DFT results

| Compound | Space group | System | Theory | Remark | Result |
|---|---|---|---|---|---|
| Tl2MnSiTe4 | I-42m, tetragonal | - | HSE06 hybrid DFT | - | directional harmonic mean hole mass ⟨1/m_h*⟩⁻¹ 0.544 m_0; largest atomic spin magnetic moment 4.628 Bohr magnetons |
| GeSb4S7 | P-3m1, trigonal | (0001) plane strained biaxially by +1.5% | r2SCAN0 | - | theoretical minimum direct band gap 1.546 eV |
| Au5Cu3 | I4mm, tetragonal | - | PET-MAD-S 1.6 (machine-learned potential) | - | lowest optical-branch frequency at the BZ center (negative for an imaginary mode) 56.65 1/cm |
| TiRu5Al4 | P4/mmm, tetragonal | under 10 GPa | WC | - | N(E) within ~0.2 eV of E_F 0.732 states/eV per atom |
| Sc4ZrFe5 | P4/mmm, tetragonal | under 2 GPa | DFT (PBEsol) | - | magnetization M 0.2 Bohr magnetons per atom |
| CaGe2P2 | R-3m, rhombohedral | - | r2SCAN-L | - | N(E) within ~0.2 eV of E_F 0.062 states/eV per atom |
| C13H11Br2N2Sb | Cm | +1% biaxial strain in the (001) plane | DFT-LDA | doubtful: the cell may not be fully relaxed | conduction-band effective mass 3.94 m_0 |
| RaAs2O6 | P-31m | - | MS-PBEl | - | volume per atom 14 A^3/atom |
| Cu6TaVTe8 | P-4m2, tetragonal | (110) plane strained biaxially by +3% | MACE-MPA-0 (machine-learned potential) | - | volume per atom 28 A^3/atom |
| Au5NiSb | P4/mmm, tetragonal | - | PET-OMat-S (machine-learned potential) | - | volume per atom 19 A^3/atom |
| Pb4ZnS4Se | R3m, rhombohedral | - | MACE-MPA-0 (machine-learned potential) | without LO-TO splitting | highest-frequency Γ mode without LO–TO splitting 261 1/cm |
| Ca3NbN3 | Cmcm, orthorhombic | - | DFT (PBEsol) | - | conduction-band effective mass 0.73 m_0 |
| CuCo2Al3 | I4/mmm | - | r2SCAN meta-GGA | - | crystallographic density D_x 6.166 g/cc; mean nearest-neighbor separation 2.452 Å; cell length a 4.016 Å; c-axis lattice parameter 17.52 Å; mean bond length between the Cu site and its 8 nearest neighbours 2.498 Å |
| TaNiCo2 | P4/mmm, tetragonal | - | DFT (PBEsol) | - | volume per atom 12 A^3/atom |
| Li2ReBr6 | P-31m, trigonal | - | rVV10 | not the ground state; doubtful | directional harmonic mean hole mass ⟨1/m_h*⟩⁻¹ 1.463 m_0 |
| VSeS | Pm, monoclinic | - | r2SCAN+D3(BJ) | - | crystallographic density D_x 4.771 g/cc; mean nearest-neighbor separation 2.383 Å; cell length a 5.699 Å; length of lattice vector b 3.268 Å; c-axis lattice parameter 12.28 Å; angle between the a and c axes of the conventional cell 99.56 ° |
| Cu2Te | Cmcm, orthorhombic | +2% biaxial (010) strain at constant perpendicular cell length | r2SCAN+D4+SOC | - | N(E) within ~0.2 eV of E_F 0.414 states/eV per atom; strain energy 2.982 meV atom⁻¹; average in-plane normal stress (+ tensile, − compressive) 1.155 GPa |
| RbGeO | I4/mmm, tetragonal | under 3 GPa | revTPSS | - | theoretical bandgap 0.0 eV |
| FeI3 | C2/m, monoclinic | - | r2SCAN meta-GGA | - | magnetization M 1.2 Bohr magnetons per atom |
| In3Ga3PSb5 | Pmm2 | - | r2SCAN meta-GGA | - | N(E) within ~0.4 eV of E_F 0.389 states/eV per atom |
| FePd2Ni5 | I4/mmm, tetragonal | - | AM05 | - | N(E) within ~0.2 eV of E_F 0.941 states/eV per atom; spin polarisation near the Fermi level -59.14 %; largest atomic spin magnetic moment 2.839 Bohr magnetons |
| BaCF | C2/m, monoclinic | - | HSE06 hybrid DFT | - | theoretical bandgap 4.6 eV |
| PbGe3O8 | C2/m, monoclinic | - | r2SCAN meta-GGA | - | cell length a 8.994 Å; length of lattice vector b 6.047 Å; c-axis lattice parameter 4.592 Å; crystallographic density D_x 7.357 g/cc; mean nearest-neighbor separation 1.913 Å; angle between the a and c axes of the conventional cell 91.31 ° |
| ScPbIO6 | P312, trigonal | - | DFT (PBEsol) | doubtful: two programs disagree under PBEsol | median optical transition energy 6.454 eV |
| VFe2B4 | Immm, orthorhombic | - | r2SCAN meta-GGA | doubtful: it includes the strain energy of another functional's geometry | E_f -0.5 eV per atom |
| Ta3VMn4Co8 | Pm-3m | - | AM05 | - | N(E) within ~0.4 eV of E_F 0.887 states/eV per atom; spin polarisation near the Fermi level 7.93 %; largest atomic spin magnetic moment 3.254 Bohr magnetons |
| Hg2MgSSe2 | P-3m1, trigonal | - | DFT (PBEsol) | - | E_f -0.4 eV per atom |
| Ta4Cr3C7 | R3, rhombohedral | up-up-down spin configuration | DFT (PBEsol) | - | volume per atom 10 A^3/atom |
| PtRuF6 | P312, trigonal | - | r2SCAN meta-GGA | - | E_f -1.6 eV per atom |
| BaMgAg2As2O8 | P-3, trigonal | constrained to the BaMgAg2V2O8 lattice | TM | - | conduction-band effective mass 0.34 m_0 |
| ZrTiVSe6 | Cm, monoclinic | - | r2SCAN meta-GGA | - | theoretical bandgap 0.0 eV |
| Hf4ZnC3 | P6_3/mmc, hexagonal | - | MACE-MPA-0 (machine-learned potential) | - | bulk modulus B 160 GPa |